Calculated properties

DD-r2SCAN gives N on O's site in HfZrO4 (Pc) (on the O site with 2 Hf + 1 Zr neighbours at a mean 2.11 Å, net spin 1 μB at charge +2 and 0 μB at charge +1, in a metastable form at charge +1) a generalised configuration coordinate offset ΔQ between the +2 and +1 charge states of 2.69 amu^½ Å and a max. atomic displacement, +2/+1 of 0.23 Å.
a mean-field microkinetic model on optB88-vdW//rev-vdW-DF2 (worse than guessing on published processes) gives thermal ALD of Ir on Ir(211) from Ir(hfac)(CO)2, then O2, then H2 (doses: 10 Pa for 2 s then 100 Pa for 10 s then 100 Pa for 10 s, with 5 s purges, hfac: hexafluoroacetylacetonate) (remark: this model missed its lab check; every site acts as a step edge in the model; the precursor already loosens a ligand as it lands; the model has no sink for the precursor's carbon, so any that stays limits growth; self-limited growth; the outcome rests on a by-product's vapour pressure, which is very unsure) a net growth per cycle of iridium at a deposition temperature of 400 °C of 2.2 atoms/nm².
PBEsol on r2SCAN+rVV10 geometries gives a freestanding HfO2 membrane with (001) faces and 2 cation layers, derived from the polar oIII polymorph (Pca2_1) (P ∥ c, 2 H2O(ads) per face, 26 Å² cell) (remark: not checked against measurements) an energy of the parent bulk crystal relative to the bulk monoclinic (P21/c) phase of 60.0 meV per cation.
DFT-r2SCAN gives a Ta_Ni substitutional defect at the Σ9 (221)[1-10] symmetric tilt GB in NiAl (CsCl type) (solute on the most highly compressed Ni site, 0.74 nm² of boundary per solute atom) (remark: not checked against measurements) a segregation energy relative to a substitutional site in bulk NiAl (negative = favorable segregation) of -0.51 eV.
r2SCAN+rVV10 predicts that O-covered Au(111) at a coverage of 6.9 O atoms/nm², starting from the clean surface (0.87 nm² slab cell) (remark: a rebuilt layer, which a real surface needn't reach) has a q_Au from Bader analysis before modification, averaged over surface Au that will bond to 1 added O of -0.03 e, a mean QTAIM (Bader) atomic charge of surface Au in the modified surface, 1 added O attached of 0.25 e, a ⟨d(Au–Au)⟩ of the intact back bonds before modification for surface Au bonded to 1 of the added O atoms of 2.907 Å and a mean bond distance from surface Au carrying 1 added O to its back-bonded Au neighbours, intact bonds, after modification of 2.912 Å.
rev-vdW-DF2 gives the band of the bend of CH bonded to two C and Co (the 5th highest in wavenumber of 6 such; 2 modes per cell) at the reacting site after the step CoCp(CO)2 → Co(C5H5)(CO)* + CO* on Ru(0001) (clean) (1.0 nm² per periodic cell) (remark: such values missed their lab check in r2SCAN+rVV10; the product may have lower forms) a harmonic vibrational frequency (intensity-weighted average) of 892 cm⁻¹.
DFT-PBEsol predicts that the band of the bend of CH bonded to two C (the 3rd highest in wavenumber of 9 such; 2 modes per cell) at the reacting site after the step O-H* + SiPh(OMe)3 → O-SiPh(OMe)2* + MeOH on hydroxylated α-Al2O3(0001), with 15.3 bridging OH per nm² (1.4 nm² cell) (remark: not checked against measurements; the product may have lower forms; rough, from few k-points) has a total in-plane IR intensity per cell (both components added) of 30 km/mol.
optB88-vdW//rev-vdW-DF2 gives the loss of one F atom from adsorbed Al(C2H5)3F to the Al/Ru-terminated RuAl(110) surface, leaving Al(C2H5)3* and F* (remark: this method puts whole depositions too far uphill; a bond is so stretched that an adsorbate may be little more than its pieces) a ΔE_rxn (species adsorbed separately) of 0.18 eV.
rev-vdW-DF2 predicts that palladium adatom on free-standing single-layer 1T-HfSe2 (remark: not checked against measurements) has a formation enthalpy of the neutral defect with respect to fcc Pd of 0.66 eV.
HISS predicts that the point defect Mg_Sn in rutile SnO2 (total spin moment of 3 μB in the +1 charge state and 2 μB in the 0 charge state) (remark: the same atoms are lower as another defect; the spin is unsure; such values missed their lab check) has a relaxation energy in charge state +1, from the equilibrium geometry of charge state 0 of 1.34 eV, a Huang–Rhys S of the final charge state +1 after a vertical transition at the geometry of charge state 0 of 36, an accepting-mode phonon energy ħΩ for charge state +1, along the +1/0 configuration coordinate of 33 meV, a relaxation energy in charge state 0, from the equilibrium geometry of charge state +1 of 1.36 eV, a Huang–Rhys S of the final charge state 0 after a vertical transition at the geometry of charge state +1 of 33 and an accepting-mode phonon energy ħΩ for charge state 0, along the +1/0 configuration coordinate of 37 meV.
DFT-HSE06 predicts that the B_Mg-B_Mg complex in Mg1 O1 (charge -1, spin 1/2, about C2v symmetry, nucleus: O with 1 B at 1.50 Å and 5 Mg at 2.10 to 2.24 Å, 1.5 Å from the atom with the most spin, mean of 2 alike) has an isotropic ¹⁷O hyperfine constant A_iso of -2.67 MHz, an anisotropic part b of the ¹⁷O hyperfine interaction (A∥ = a_iso + 2b) of -6.17 MHz, a CQ(¹⁷O) of -3.84 MHz, an asymmetry of the EFG tensor of 0.34, a Voronoi atomic spin population ρ of 0.034 electrons and a Np↑ − Np↓ in the atom's PAW sphere of 0.019 electrons.
PBEsol on HSE06 geometries gives the Ti_Si-F_i complex in 4H-SiC (4H host, nearly Cs-symmetric S = 1/2 center at the silicon k site, net charge 0) (remark: this charge is never the stable one) a summed spin population Σρ(C) of 0.24 electrons, a summed spin population Σρ(F) of 0.01 electrons, a summed spin population Σρ(Si) of 0.29 electrons and a summed spin population Σρ(Ti) of 0.46 electrons.